PBE+D3(BJ) gives In3GaS4 [No. 8] a hole eff. mass (directional harmonic avg.) of 0.284 m0.
PW91 gives half-Heusler HfNiSi a hole eff. mass (directional harmonic avg.) of 0.687 m0.
PBE predicts that MgScTe2I [No. 10] (remark: doubtful: the gap is so narrow that the bands may be inverted) has a hole eff. mass (directional harmonic avg.) of 0.369 m0.
RPBE gives InGaAlN3 [No. 8] a hole eff. mass (directional harmonic avg.) of 0.485 m0.
PBE predicts that VCoSi [No. 216] has a hole eff. mass (directional harmonic avg.) of 0.680 m0.
r2SCAN gives Ga3PAs2 [No. 156] a hole eff. mass (directional harmonic avg.) of 0.138 m0.
optB88-vdW gives lithium formate monohydrate (LiCH3O3) (-0.5% biaxial strain parallel to (001)) (remark: doubtful) a hole eff. mass (directional harmonic avg.) of 5.248 m0.
PBE predicts that SnCSi2O8 [No. 5] (+1.5% biaxial strain parallel to (010)) (remark: doubtful) has a hole eff. mass (directional harmonic avg.) of 3.734 m0.
PBE gives Mg6CdS7 [No. 166] a hole eff. mass (directional harmonic avg.) of 1.104 m0.
PBE predicts that Na3VAs2Cl2 [No. 42] (external pressure of 1 GPa) has a hole eff. mass (directional harmonic avg.) of 0.405 m0.
LDA predicts that HgBr [I4/mmm] (+3.38% shear strain between [110] and [001]) has a hole eff. mass (directional harmonic avg.) of 0.675 m0.
GFN1-xTB (tight binding) predicts that WMo3S8 [Pmm2] (-1% biaxial strain in the (010) plane) (remark: doubtful: it relaxed to a cell whose proportions differ from the given one's by over 8%) has a hole eff. mass (directional harmonic avg.) of 1.015 m0, a strain energy of 2.232 meV/atom and a mean biaxial stress (tension positive) of -2.075 GPa.
r2SCAN predicts that potassium fluorogermanate (K2GeF6) [No. 164] (remark: doubtful) has a hole eff. mass (directional harmonic avg.) of 6.432 m0.
PBEsol predicts that BaCaSn2O6 [No. 121] (remark: doubtful) has a hole eff. mass (directional harmonic avg.) of 1.410 m0.
rev-vdW-DF2 gives InB2N3 [No. 63] a hole eff. mass (directional harmonic avg.) of 0.552 m0.
PBE predicts that ZnSiS3 [No. 9] (uniaxial [001] strain of +3%, laterally clamped) (remark: doubtful) has a hole eff. mass (directional harmonic avg.) of 1.565 m0.
PBE+D3 gives In5GaSe5S [No. 156] (remark: doubtful: the gap is so narrow that the bands may be inverted) a hole eff. mass (directional harmonic avg.) of 0.103 m0.
mBJ gives BiPb2TaO6 [C2/m] a hole eff. mass (directional harmonic avg.) of 0.528 m0.
LDA+U predicts that Na2FeO3 [Cmc21] (-0.5% biaxial strain in the (001) plane) (remark: doubtful) has a hole eff. mass (directional harmonic avg.) of 2.484 m0.
rev-vdW-DF2 gives Sn2OH2 [No. 12] (+1.5% biaxial strain parallel to (010)) a hole eff. mass (directional harmonic avg.) of 0.310 m0, a strain energy of 0.782 meV/atom and a mean biaxial stress (tension positive) of 0.747 GPa.
r2SCAN predicts that Ga3AsP2O12 [No. 5] (-0.8% biaxial strain parallel to (001)) (remark: doubtful) has a hole eff. mass (directional harmonic avg.) of 3.433 m0.
PBE predicts that CuMn2InTe4 [No. 121] has a hole eff. mass (directional harmonic avg.) of 1.698 m0 and a largest atomic spin magnetic moment of 3.968 μ_B.
GLLB-SC predicts that SnPbHf2O6 [No. 38] (-1% biaxial strain parallel to (010)) has a hole eff. mass (directional harmonic avg.) of 0.666 m0.
r2SCAN gives Mg2GeSnO6 [No. 9] (+1.5% biaxial strain parallel to (100)) (remark: doubtful) a hole eff. mass (directional harmonic avg.) of 5.391 m0.
PBEsol gives AlGa2As3 [No. 119] a hole eff. mass (directional harmonic avg.) of 0.125 m0.
mBJ predicts that InGa2Sb3 [No. 146] has a hole eff. mass (directional harmonic avg.) of 0.094 m0.
LDA gives PbTi2SnO6 [No. 123] a hole eff. mass (directional harmonic avg.) of 0.387 m0.
PBEsol+D3 predicts that SnSiO4 [No. 3] (-2% [010] uniaxial strain) has a hole eff. mass (directional harmonic avg.) of 4.870 m0.
r2SCAN predicts that Ba2LaSbO6 [No. 148] (+2% (0001) biaxial strain, out-of-plane dimension fixed) (remark: doubtful) has a hole eff. mass (directional harmonic avg.) of 5.249 m0.
PBE predicts that In5GaP6 [No. 115] has a hole eff. mass (directional harmonic avg.) of 0.112 m0.
r2SCAN predicts that cubic rubidium lead tribromide (constrained to the CsPbBr3 lattice) has a hole eff. mass (directional harmonic avg.) of 0.178 m0.
PBEsol gives MgSnZn2O4 [No. 6] (remark: doubtful) a hole eff. mass (directional harmonic avg.) of 1.167 m0.